Simulation summary

monoclinic Au3Ag2Sn2 (C2/m), magnesium on the silver site, 1/8 substitution | DFT (PBEsol) | lattice constant a 11.08 Å | lattice constant b 3.820 Å | lattice constant c 6.676 Å | mean distance from the doped site to its 12 nearest neighbours 3.029 Å | change in volume per atom 1.563 %
tetragonal YRh2Zn2 (P4/mbm) | DFT (PBEsol) | density of states within about 0.2 eV of the Fermi level 0.321 states/eV per atom | shear modulus (Hill average) 59.09 GPa | Young's modulus (Hill average) 156.2 GPa | elastic constant C11 229.1 GPa | elastic constant C12 132.5 GPa | elastic constant C13 90.04 GPa
orthorhombic SrHN (Cmcm), (110) slab, slab thickness = 12.0 Å | HSE06 hybrid DFT | surface energy 0.48 J/m²
orthorhombic ordered Sn0.5Ge0.5Te (Pmc21), nanosheet, number of layers: 2 | HSE06 hybrid DFT (remark: doubtful: the cells may differ in a second way, such as a distortion that only some of them made, so their differences needn't come from the stated change) | computed band gap 0.76 eV
orthorhombic Zn2CdTe3 (Cmc21), (100) slab, slab thickness = 19.7 Å | r²SCAN+rVV10 | computed band gap 1.96 eV
tetragonal Cs2Ga3 (I4/mmm), (101) slab, slab thickness = 5.8 Å | DFT (PBEsol) | electron affinity 1.27 eV
tetragonal Ba2Pt3AgSn4 (P-4m2), neutral tin antisite on the platinum site (5-fold site), pure-element reservoirs, 30-atom supercell | DFT (PBEsol) | defect formation energy 1.06 eV
orthorhombic Zr4IrPt3Ga2Al2 (Imm2) | PET-OMAD-S (machine-learned potential) | energy of formation -0.91 eV per atom
orthorhombic ordered Zn0.75Hg0.25S0.75Te0.125Se0.125 (Imm2) | HSE06 hybrid DFT | mean electron mass 0.15 electron masses
rhombohedral LiMgH3 (R-3), (11-20) slab, slab thickness = 7.4 Å | vdW-DF-cx (remark: doubtful: it includes the strain energy of another functional's geometry) | surface energy 0.71 J/m²
tetragonal YScIn2N4 (P4mm), tin on the indium site (site 1 of 2), 1/8 substitution | r2SCAN meta-GGA | lattice constant a 3.343 Å | lattice constant c 9.234 Å | mean distance from the doped site to its 6 nearest neighbours 2.306 Å | change in volume per atom 0.080 %
orthorhombic K2NaI3 (Immm), (100) slab, slab thickness = 4.8 Å | HSE06 hybrid DFT | electron affinity 1.76 eV
monoclinic Sc2RuGeSi (C2/m), (010) slab, slab thickness = 6.1 Å | HISS | computed band gap 0.00 eV
Ta2Fe3Co, slab model of the (10-10) surface, thickness: approx. 12 Å, indexing: ordered cell | r2SCAN meta-GGA | net moment 1.37 μB per atom
LiSrCuF6 (P312), O substituting for F, 1 in 18 | r2SCAN meta-GGA | computed widest gap near the Fermi level 4.593 eV | computed gap between filled and empty levels 1.410 eV
trigonal Co2NiAl3 (P3m1), (11-20) slab, slab thickness = 8.1 Å | HISS (remark: doubtful) | work function 4.24 eV
orthorhombic ordered TiCl1.5I1.5 (Amm2) | PBEsol+DMFT | largest lasting moment of a d shell in the paramagnet 0.573 μB | largest instantaneous moment of a d shell 1.484 μB
TiRuRhAl (F-43m), Ga substituting for Al, 1 in 8 | DFT (PBEsol) | density of states within about 0.4 eV of the Fermi level 0.150 states/eV per atom
NaHF2 (Pnnm), neutral H vacancy, 32-atom cell | HSE06 hybrid DFT | computed widest gap near the Fermi level 4.634 eV | computed gap between filled and empty levels 4.570 eV | net spin moment of the cell 1 μB | largest spin moment on one atom 0.465 μB
tetragonal LaPd4Se2 (P42/mnm), potassium on the lanthanum site, 1/4 substitution | PET-MAD-S 1.6 (machine-learned potential) | substitution energy 2.49 eV
trigonal MnFe2Ni (P3m1), (11-20) slab, slab thickness = 6.1 Å | MACE-MPA-0 (machine-learned potential) | surface energy 2.46 J/m²
V-phase Sc2AlSi2, (100) slab, slab thickness = 19.6 Å | r²SCAN+rVV10 | density of states within about 0.2 eV of the Fermi level 0.427 states/eV per atom
monoclinic LaY2Fe2Ni7 (C2) | r2SCAN meta-GGA | volume 15.0 Å³ per atom
triclinic InSe3 (P1), nanosheet, 1 layer thick | PBEsol+D3(BJ) (remark: doubtful: it includes the strain energy of another functional's geometry) | energy of formation -0.05 eV per atom